Task: estimate the ωB97X-D3(BJ) result for the transition state of the gas-phase protolysis SiH2Cl2 + N2H4 → SiHCl2NHNH2 + H2 (singlet path).
Answer: forming-bond distance r(H–H) 1.10 Å and Mayer bond index of the incipient H–H bond 0.41

Task: estimate the HSE06-D3(BJ)//r2SCAN+rVV10 result for the reaction O-H* + Hf(OiPr)4 → O-Hf(OiPr)3* + iPrOH (Hf(OiPr)4 = tetraisopropoxohafnium) on Cu<sub>2</sub>O(100) with bridging OH at an areal density of 5.6/nm², standing in for copper's native oxide (1.43 nm² cell) (remark: r2SCAN+rVV10 missed its lab check on barriers; crowded by its periodic images).
Answer: E<sub>TS</sub> relative to the separated reactants -1.72 eV